Calculated properties

Cl$_{5}$IK$_{2}$PbSn (space group Pmmm) by LDA (remark: doubtful: it includes the strain energy of another functional's geometry) → E$_{f}$ -1.38 eV per atom
CaSnZr2O6 (space group Pmm2) by WC (remark: doubtful: it relaxed to a cell whose proportions differ from the given one's by over 8%) → E$_{f}$ -3.06 eV per atom
IrPtO4 (space group Cmmm) by vdW-DF → E$_{f}$ -0.77 eV per atom
KBiTiO4 (space group P4/nmm) by SCAN (remark: doubtful: it includes the strain energy of another functional's geometry) → E$_{f}$ -2.31 eV per atom
ordered ZnSe$_{0.5}$Te$_{0.5}$ (space group P-4m2) by PBEsol (remark: doubtful: it includes the strain energy of another functional's geometry) → E$_{f}$ -0.50 eV per atom
AlAuCa$_{6}$ (space group C2/m) by WC (remark: doubtful: it includes the strain energy of another functional's geometry) → E$_{f}$ -0.20 eV per atom
CuGe$_{2}$ (space group I4/mcm), started as Fmmm by LAK (remark: doubtful: it includes the strain energy of another functional's geometry) → E$_{f}$ 0.39 eV per atom
AgCuIn2 (space group Pmm2) by LAK (remark: doubtful: it includes the strain energy of another functional's geometry) → E$_{f}$ 0.15 eV per atom
CoCs$_{2}$I$_{6}$Mn (space group P-3m1) by PBE → E$_{f}$ -0.89 eV per atom
BeCd$_{2}$HgSe$_{4}$ (space group Pmm2) by MACE-MPA-0+D3(BJ) (machine-learned potential) → E$_{f}$ -0.49 eV per atom
GdO$_{16}$V$_{4}$Y$_{3}$ (space group C222) by PBE+U → E$_{f}$ -3.20 eV per atom
Pt3Ni3P2 (space group P-4m2) by PBEsol → E$_{f}$ -0.13 eV per atom
rutile HfO2 (space group P42/mnm) by SCAN (remark: doubtful: it includes the strain energy of another functional's geometry) → E$_{f}$ -3.89 eV per atom; vs measured: HfO2 (monoclinic, P21/c): formation enthalpy = -1140 kJ/mol (298 K)
AgAsH$_{4}$O$_{4}$ (space group P2/m) by PBE+D3(BJ) → E$_{f}$ -0.72 eV per atom
AlCoCuW (space group Pmm2) by MACE-MPA-0 (machine-learned potential) (remark: doubtful: it relaxed to a cell whose proportions differ from the given one's by over 8%) → E$_{f}$ 0.01 eV per atom
TaZr2NbSi4 (space group Pmmm) by PBEsol (remark: doubtful: it includes the strain energy of another functional's geometry) → E$_{f}$ -0.48 eV per atom
Er$_{2}$Si$_{5}$Ti$_{2}$V$_{2}$ (space group Ibam) by PBE → E$_{f}$ -0.55 eV per atom
Mg3Sb2 (space group Pn-3m) by PBE+D4 (remark: doubtful: it includes the strain energy of another functional's geometry) → E$_{f}$ -0.26 eV per atom; vs measured: Mg3Sb2 (P-3m1): formation enthalpy = -68 kcal/mol
N$_{2}$SiZn (space group P-6m2) by PET-MAD-S 1.6 (machine-learned potential) → E$_{f}$ 0.32 eV per atom
HfO$_{6}$RuSr$_{2}$ (space group I4/m) by PBE → E$_{f}$ -2.62 eV per atom
B$_{2}$CErNi$_{2}$ (space group I4/mmm) by MACE-MPA-0 (machine-learned potential) → E$_{f}$ -0.54 eV per atom
B$_{12}$LaSi (space group P4/mmm) by MACE-MPA-0 (machine-learned potential) → E$_{f}$ -0.07 eV per atom
BiKO$_{6}$Ru$_{2}$ (space group P4/mmm) by PBE → E$_{f}$ -1.06 eV per atom
GeO$_{8}$Sc$_{4}$ (space group C2/m) by SevenNet-l3i5+D3(BJ) (machine-learned potential) → E$_{f}$ -3.09 eV per atom
MoSeTe (space group P-6m2) by PBEsol (remark: doubtful: it includes the strain energy of another functional's geometry) → E$_{f}$ -0.48 eV per atom
AsFeSSb (space group P4/nmm) by r2SCAN (remark: doubtful: it includes the strain energy of another functional's geometry) → E$_{f}$ 0.20 eV per atom
LaNaO$_{6}$Zr$_{2}$ (space group Amm2) by PBEsol → E$_{f}$ -3.21 eV per atom
Na3LiV2O6 (space group C2/c) by PBE+U → E$_{f}$ -2.29 eV per atom
ordered In$_{0.5}$Ga$_{0.5}$Se$_{0.5}$Te$_{0.5}$ (space group P-6m2) by PBE+D3(BJ) → E$_{f}$ -0.35 eV per atom
TaNbO4 (space group Cmmm) by r2SCAN (remark: doubtful: it includes the strain energy of another functional's geometry) → E$_{f}$ -2.78 eV per atom
BCMo (space group P-6m2) by PET-OMat-S (machine-learned potential) → E$_{f}$ 0.36 eV per atom
GeHfO$_{4}$ (space group P-42$_{1}$m) by PBE → E$_{f}$ -2.47 eV per atom